Computed values

Q: What does r2SCAN meta-GGA give for SrLaAlTiO6 (space group No. 99)?
A: The ΔEf is -3.5 eV atom⁻¹.

Q: What does r2SCAN meta-GGA give for In8Ga3N11 (space group P21)?
A: The ΔEf is -0.2 eV atom⁻¹.

Task: estimate the r2SCAN+rVV10 result for Co3CuGa4 (space group No. 123).
Answer: ΔEf -0.2 eV atom⁻¹

Q: What does HSE06 hybrid DFT give for LiY7Ni7TiF40 (space group No. 1)?
A: The ΔEf is -3.5 eV atom⁻¹.

Q: What does r2SCAN+U+rVV10 give for NiMoO4 (space group P-1)?
A: The ΔEf is -1.7 eV atom⁻¹.
As measured, NiMoO4 (C2/m) has a formation enthalpy of -251.3 kcal/mol (298 K).

Q: What does DFT (PBEsol) give for Sc2B3C (space group P6/mmm)?
A: The ΔEf is -0.8 eV atom⁻¹.

Task: estimate the r2SCAN meta-GGA result for YAlGeTe (space group No. 164).
Answer: ΔEf -0.8 eV atom⁻¹

Task: estimate the HSE06 hybrid DFT result for Mn6TiO8 (space group Fm-3m).
Answer: ΔEf -2.2 eV atom⁻¹

Q: What does r2SCAN+U+rVV10 give for CuMg(OH)4 (space group No. 15)?
A: The ΔEf is -1.4 eV atom⁻¹.

Task: estimate the r2SCAN+D4 result for V2O5 (space group No. 12).
Answer: ΔEf -2.5 eV atom⁻¹
Experimentally, V2O5 (Pmmn) has a formation enthalpy of -1600 kJ/mol (298 K).

Q: What does HSE06+D3 give for BiB3O6 (space group Pca21)?
A: The ΔEf is -2.3 eV atom⁻¹.

Q: What does HSE06 hybrid DFT give for La2PN (space group No. 166)?
A: The ΔEf is -1.4 eV atom⁻¹.

Task: estimate the DFT (PBEsol) result for Mo3C (space group P4/nmm).
Answer: ΔEf 0.0 eV atom⁻¹

Q: What does r2SCAN meta-GGA give for BaMgHfSe4 (space group Pnma)?
A: The ΔEf is -1.8 eV atom⁻¹.

Task: estimate the r2SCAN meta-GGA result for lead-tin yellow type I (Pb2SnO4) (space group No. 135).
Answer: ΔEf -1.5 eV atom⁻¹

Task: estimate the r2SCAN meta-GGA result for LuNiAs (space group F-43m).
Answer: ΔEf -1.0 eV atom⁻¹

Q: What does r2SCAN+U give for SrCa8Cu7F32 (space group Pmmm)?
A: The ΔEf is -3.2 eV atom⁻¹.

Q: What does r2SCAN meta-GGA give for GaReO5 (space group No. 19)?
A: The ΔEf is -1.8 eV atom⁻¹.

Q: What does HSE06+D3 give for Hg2InGa2AlS8 (space group C2)?
A: The ΔEf is -0.7 eV atom⁻¹.

Task: estimate the r2SCAN meta-GGA result for Hf23Ti8MoO64 (space group No. 8).
Answer: ΔEf -3.6 eV atom⁻¹

Task: estimate the DFT (PBEsol) result for ThTaN3 (space group Pmn21).
Answer: ΔEf -1.6 eV atom⁻¹

Q: What does r2SCAN meta-GGA give for MgSnI4 (space group No. 10)?
A: The ΔEf is -0.9 eV atom⁻¹.

Q: What does r2SCAN meta-GGA give for Ca4YO5 (space group I4/mmm)?
A: The ΔEf is -3.2 eV atom⁻¹.

Task: estimate the r2SCAN+rVV10 result for Li3SiTe3 (space group No. 12).
Answer: ΔEf -0.7 eV atom⁻¹